Simulation summary

[GGA-PBEsol] Al5InN4As2 (space group No. 146), Zn_Al (site 2 of 3), substituted fraction x = 1/10: ΔE_sub = 2.2 eV
[GGA-PBEsol] TiMnAl2 (space group P4/mmm), Cu substituting for Mn, 1 in 8: ΔE_sub = 0.1 eV
[r²SCAN] Sn3CuAuCo (space group No. 164), Pd_Cu, substituted fraction x = 1/6: ΔE_sub = -0.9 eV
[HSE] Sn3Pd12Nb (space group No. 123), Sb_Sn (site 2 of 2), substituted fraction x = 1/6 (remark: doubtful: it includes the strain energy of another functional's geometry): ΔE_sub = 0.6 eV
[GGA-PBEsol] SrBaCl4 (space group No. 166), I_Cl (10-fold site), substituted fraction x = 1/16: ΔE_sub = 1.3 eV
[HSE06+D3(BJ)] TiTe2 (titanium(IV) telluride) (space group No. 186), Bi_Te (site 1 of 2), substituted fraction x = 1/16: ΔE_sub = 1.4 eV
[HSE] Sn2CdPbTe4 (space group No. 10), Ga_Pb, substituted fraction x = 1/4 (remark: doubtful: it includes the strain energy of another functional's geometry): ΔE_sub = 0.7 eV
[PET-OMat-S (machine-learned potential)] Ge13Si3 (space group Cm), P substituting for Si (site 2 of 3), 1 in 12: ΔE_sub = 0.2 eV
[r²SCAN+D3(BJ)] CuMg4O5 (space group No. 139), Ag_Cu, substituted fraction x = 1/5 (remark: doubtful: it includes the strain energy of another functional's geometry): ΔE_sub = 1.6 eV
[r²SCAN+rVV10] Cs2AlF5 (dicesium pentafluoroaluminate) (space group No. 123), Si_Al, substituted fraction x = 1/4: ΔE_sub = 4.4 eV
[GAM] TlBC4N4 (space group C2/c), Ge substituting for C, 1 in 16 (remark: doubtful: it includes the strain energy of another functional's geometry): ΔE_sub = 2.4 eV
[DFT-LDA] B2 AlPd, Au_Pd, substituted fraction x = 1/16 (remark: doubtful: it includes the strain energy of another functional's geometry): ΔE_sub = 1.0 eV
[r²SCAN+rVV10] MnCuYTe3 (space group No. 63), Fe_Mn, substituted fraction x = 1/6: ΔE_sub = 1.2 eV
[r²SCAN] Ti3Hf3GeSi2 (space group No. 157), Ta_Hf, substituted fraction x = 1/9: ΔE_sub = 0.3 eV
[GGA-PBEsol] In3Rh2Hf3 (space group No. 189), Pt_Rh, substituted fraction x = 1/6: ΔE_sub = -0.4 eV
[WC] Al9Cu4Pt2 (space group No. 146), Au_Pt (site 2 of 2), substituted fraction x = 1/4 (remark: doubtful: it includes the strain energy of another functional's geometry): ΔE_sub = 1.8 eV